Calculated properties

We ran HSE06 on Pb incorporated on the Ag sublattice in MgAg2SnS4 (P-42m) (1 in 8) (remark: doubtful: it includes the strain energy of another functional's geometry) and found that its substitutional energy is 1.14 eV.
When S incorporated on the Se sublattice (site 2 of 3) in a sheet of Hf2PtSe3Te3 (1 in 9) is calculated with r²SCAN+rVV10+SOC (remark: doubtful: it includes the strain energy of another functional's geometry), the substitutional energy is -0.41 eV.
When C substituting for B in Sr2Pt6BSb (R-3m) (1 in 4) is calculated with HSE06, the substitutional energy is 1.98 eV.
When Pt incorporated on the Co sublattice in Ti3IrCo2 (P4/mmm) (1 in 8) is calculated with PET-OMat-S (machine-learned potential), the substitutional energy is -0.67 eV.
We ran r²SCAN on Ca incorporated on the Mg sublattice (next to 4 Pt and 4 Rh) in Mg3RhPt2 (P-3m1) (1 in 24) and found that its substitutional energy is 0.88 eV.
We ran r²SCAN+SOC on Mg incorporated on the Si sublattice in C54-TiSi2 (1 in 24) (remark: doubtful: it includes the strain energy of another functional's geometry) and found that its substitutional energy is 1.58 eV.
When Ca incorporated on the vanadium sublattice in A15 V3Pd (Pm-3n) (1 in 24) is calculated with GGA-PBEsol, the substitutional energy is 2.44 eV.
We ran r²SCAN on Eu substituting for Sr in Sr2MgRhO6 (R-3) (1 in 6) (remark: not the ground state; doubtful) and found that its substitutional energy is -1.29 eV.
When Hf incorporated on the Sc sublattice (next to 12 Co, 1 Sc and 3 Zr) in Sc3ZrCo8 (R3m) (1 in 9) is calculated with r²SCAN+rVV10 (remark: doubtful: it includes the strain energy of another functional's geometry), the substitutional energy is -0.11 eV.
We ran MS2 on Cd substituting for Ga (site 6 of 6) in Ga3PAsSb (Pm) (1 in 12) (remark: doubtful: it includes the strain energy of another functional's geometry) and found that its substitutional energy is 0.98 eV.
We ran PET-OMat-S (machine-learned potential) on Al incorporated on the Ge sublattice (next to 3 Ir) in Mg4IrRhGe2 (P-6m2) (1 in 8) and found that its substitutional energy is -0.31 eV.
When As incorporated on the P sublattice (site 1 of 2) in In2Al2NP3 (Pmm2) (1 in 12) is calculated with r²SCAN, the substitutional energy is 0.25 eV.